DFT results

crystal & space group & system & theory & remark & result \\
\hline
W$_2$NiB$_2$(010) surface & Immm & slab thickness = 9.1 Å & PBEsol & - & density of states within about 0.2 eV of the Fermi level 0.358 states/eV per atom \\
La4SbSe3 & I4/mmm & Bi substituting for Sb, 1 in 5 & r²SCAN+SOC & - & density of states within about 0.4 eV of the Fermi level 0.561 states/eV per atom \\
Ag$_5$Al$_4$(110) surface & I4/mmm & slab thickness = 12.3 Å & vdW-DF-cx & doubtful: it includes the strain energy of another functional's geometry & surface energy 1.27 J/m2 \\
AgAuCl$_4$ & - & neutral chlorine monovacancy (2-fold site) in a sheet, 36-atom host supercell, chemical potentials taken from the elemental phases & PBEsol & - & formation energy 1.58 eV \\
CoSn$_2$ & I4/mcm & nickel at the tin position, 25% Ni substitution & TM & - & density of states within about 0.4 eV of the Fermi level 0.761 states/eV per atom \\
In$_3$AsS$_3$ & P1 & silicon at the arsenic position, site fraction 1/4 & r²SCAN & - & lattice constant a 4.013 Å; lattice constant b 7.215 Å; lattice constant c 7.209 Å; mean distance from the doped site to its 4 nearest neighbours 2.562 Å; change in volume per atom 0.229 % \\
iridium gold telluride (Ir2AuTe4) & Fd-3m, No. 227 & - & LDA & - & density of states within about 0.4 eV of the Fermi level 0.401 states/eV per atom \\
Ca$_2$Pd$_6$As$_3$(10$\bar{1}$0) surface & P$\bar{6}$2m & slab thickness = 12.6 Å & HSEsol & doubtful: it includes the strain energy of another functional's geometry & surface energy 0.96 J/m2 \\
Sc$_2$RuBi(110) surface & P4/mmm & slab thickness = 9.2 Å & r²SCAN & - & surface energy 1.23 J/m2 \\
NbNiSi$_2$ & P4/nmm & - & HSE06 & - & density of states within about 0.2 eV of the Fermi level 0.259 states/eV per atom; spin polarisation near the Fermi level -15.44 %; largest spin moment on one atom 0.548 μB \\
Sc$_2$BiSbTe$_6$ & Cm & neutral tellurium monovacancy (site 4 of 6), 30-atom host supercell & r²SCAN+D3(BJ) & - & mean outward shift of the defect site's first shell of neighbours 0.319 Å; largest shift of a host atom 0.756 Å \\
Si$_4$GeSn$_3$ & Pmm2 & neutral silicon antisite on the tin site (next to 1 Ge, 2 Si and 1 Sn), 32-atom host supercell & HSE06 & - & density of states within about 0.4 eV of the Fermi level 0.017 states/eV per atom \\
Y6In2O & Fm-3m & neutral In vacancy, 36-atom cell & HSEsol & - & density of states within about 0.4 eV of the Fermi level 0.781 states/eV per atom \\
Hf$_6$Re$_2$WPt$_3$ & Cmmm & - & PBEsol & - & bulk modulus 206 GPa \\
NiCu$_2$Si(100) surface & I$\bar{4}$m2 & slab thickness = 5.4 Å & r²SCAN & doubtful & density of states within about 0.2 eV of the Fermi level 0.501 states/eV per atom \\
YScInN$_3$ & P4/nmm & neutral nitrogen monovacancy (next to 1 In and 5 Y), 48-atom host supercell & r²SCAN & doubtful: the moment doesn't fit the electron count, so bands are partly filled on this k-mesh & net spin moment of the cell 0.556 μB; largest spin moment on one atom 0.027 μB \\
Ba2La2SbAs & Cmcm & - & HSEsol & - & density of states within about 0.4 eV of the Fermi level 0.782 states/eV per atom; energy of mixing from BaLaSb and BaLaAs in the I4/mmm structure 15.75 meV/atom \\
RuPSe & P21/c & Te substituting for P, 8.33% Te & r²SCAN & - & calculated widest gap near the Fermi level 0.218 eV; calculated gap between filled and empty levels 0.000 eV \\
Ti$_3$VFe$_4$(110) surface & P4/mmm & slab thickness = 4.1 Å & PBEsol+DMFT & - & largest lasting moment of a d shell in the paramagnet 0.332 μB; largest instantaneous moment of a d shell 1.879 μB; mass enhancement of the quasiparticles 1.330 \\
Y$_8$GeAs$_4$S$_3$ & R$\bar{3}$m & neutral boron at an interstitial site, 32-atom host supercell & r²SCAN & - & largest shift of a host atom 0.276 Å \\
TaMoS$_2$Se$_2$ & - & phosphorus at the sulfur position (next to 2 Mo and 1 Ta) in a sheet, site fraction 1/12 & r²SCAN & - & lattice constant a 3.365 Å; lattice constant b 5.837 Å; height between the outermost atoms 3.242 Å; change in area per atom 1.396 % \\
Ag$_2$PdSnF$_8$ & P$\bar{1}$ & - & PBEsol & doubtful & hole mass (harmonic mean over directions) 3.259 m_e \\
BaSrCd3Hg & R3m & - & PBEsol & - & density of states within about 0.4 eV of the Fermi level 0.666 states/eV per atom; energy of mixing from BaSrHg4 and BaSrCd4 in the F-43m structure -9.657 meV/atom \\
V6Mo2Mn & C2/m & (010) surface, 8.5 Å film & r²SCAN & - & surface energy 2.82 J/m2 \\
BaAg$_2$GeSe$_2$S$_2$ & Fmm2 & - & PBEsol & - & formation energy -0.74 eV/atom \\
Hf$_2$NbVN$_4$(010) surface & Cm & slab thickness = 4.7 Å & r²SCAN & - & mean distance to the nearest neighbour 2.058 Å; distance between the film's outermost nuclei 3.130 Å; shortest distance between two atoms 1.850 Å \\
Sb$_4$SiSe$_4$S$_4$ & Imm2 & - & r²SCAN & - & onset of strong absorption (10 per μm) 1.840 eV; reflectance at 589 nm 37.74 %; refractive index at 589 nm 4.102; extinction coefficient at 589 nm 0.571; refractive index at 193 nm 1.259; extinction coefficient at 193 nm 1.772 \\
Pt$_2$AuAg$_3$(0001) surface & P$\bar{3}$m1 & slab thickness = 21.2 Å & GAM & doubtful: it includes the strain energy of another functional's geometry & surface energy 0.65 J/m2 \\
GeSiN2O & Pc & Se substituting for O (next to 1 Ge and 1 Si), 1 in 8 & LDA & doubtful: it includes the strain energy of another functional's geometry & substitution energy 5.02 eV \\
Pb2RuBiO6 & P21/c & - & SevenNet-l3i5 (machine-learned potential) & not the ground state & shear modulus (Hill average) 30.91 GPa; Young's modulus (Hill average) 85.35 GPa; Poisson's ratio (Hill average) 0.380; longitudinal speed of sound in a polycrystal 4.170 km/s; transverse speed of sound in a polycrystal 1.833 km/s; elastic Debye temperature 250.9 K \\
Ta4Nb3W3 & Amm2 & - & PBEsol & - & transverse speed of sound in a polycrystal 2.136 km/s; elastic Debye temperature 278.9 K \\
Ru$_2$CoAl$_3$(101) surface & P4/mmm & slab thickness = 11.1 Å & PBEsol & - & surface energy 2.79 J/m2 \\